First-principles data

Q: What does PBEsol give for a (100)-oriented surface of ThPt2Si2 (P4/nmm) (8.5 Å film)?
A: The work function is 4.12 eV.

Q: What does AM05 give for a (110) film of MnCoPtNi (about 8 Å thick (on the ordered crystal's own axes), with Fe for the outermost Mn)?
A: The work function is 4.85 eV.

Task: estimate the LDA result for the (11-20) surface of ZrVC2 (R-3m) (9.3 Å film).
Answer: work function 3.74 eV

Q: What does LDA give for a (010)-oriented surface of VCrAs2 (Pmc2_1) (12.3 Å film)?
A: The work function is 3.65 eV.

Q: What does PBE give for a (100)-cut slab of CaPd2As2 (about 9 Å thick (on the ordered crystal's own axes), with Ge for the outermost As)?
A: The work function is 4.10 eV.

Task: estimate the PBE result for the (110) surface of MnCuInAl (P4mm) (6.3 Å film).
Answer: work function 4.38 eV

Q: What does LDA give for a (11-20)-oriented surface of TlPb (R-3m) (6.9 Å film)?
A: The work function is 4.05 eV.

Task: estimate the revPBE result for a (110)-oriented surface of B1 CdO (11.7 Å film).
Answer: work function 4.60 eV

Task: estimate the PBE result for a (010)-oriented surface of HfTiSi4 (Amm2) (5.4 Å film).
Answer: work function 4.48 eV

Task: estimate the PBEsol result for a (010)-oriented surface of Sn2PbSi (P2_1/m) (6.7 Å film).
Answer: work function 4.48 eV

Q: What does PBEsol give for the (001) surface of rock-salt ScN (Fm-3m) (15.7 Å film)?
A: The work function is 3.60 eV.

Q: What does PBEsol give for a (100)-oriented surface of CoPdSi2 (P2_1) (13.9 Å film)?
A: The work function is 4.74 eV.

Task: estimate the BLYP+D3 result for a (110)-oriented surface of rock-salt ZnO (Fm-3m) (7.7 Å film).
Answer: work function 4.57 eV
In experiments on ZnO (P63mc), the work function is 4.6 eV.

Q: What does PBE give for a (10-10)-oriented surface of Na2MgSn (P6_3/mmc) (8.7 Å film)?
A: The work function is 2.71 eV.

Q: What does PW91 give for a (11-20)-oriented surface of AgAuSSe (R3m) (8.0 Å film)?
A: The work function is 5.74 eV.

Q: What does PBE give for a (010) film of TiSi (about 9 Å thick)?
A: The work function is 3.91 eV.

Q: What does PBE give for a (001)-oriented surface of FeSi-type CrSi (9.1 Å film) (remark: doubtful)?
A: The work function is 4.24 eV.
In the lab, CrSi (P213) shows a work function of 3.47 eV (298 K).

Q: What does PW91 give for the (10-10) surface of RbC8 (P6/mmm) (12.8 Å film)?
A: The work function is 2.48 eV.

Task: estimate the LDA result for a (10-10)-oriented surface of Mg2PtSi (P6_3/mmc) (11.0 Å film).
Answer: work function 3.89 eV

Q: What does PBEsol give for a (11-20)-oriented surface of CuAl (R-3m) (6.9 Å film)?
A: The work function is 4.44 eV.

Q: What does PBEsol give for the (100) surface of TaIrSi2 (Pmn21) (8.3 Å film)?
A: The work function is 4.77 eV.

Q: What does PBEsol+D3(BJ) give for a (110)-oriented surface of fcc Al (8.5 Å film)?
A: The work function is 3.93 eV.
When it is measured, the work function is 4.28 eV (fcc, (110) face).

Q: What does r²SCAN give for a (11-20)-oriented surface of WMo2CrN4 (P-3m1) (5.6 Å film) (remark: doubtful)?
A: The work function is 4.27 eV.

Task: estimate the PBE result for a (100)-oriented surface of Hf4CN (Cmmm) (3.8 Å film).
Answer: work function 3.88 eV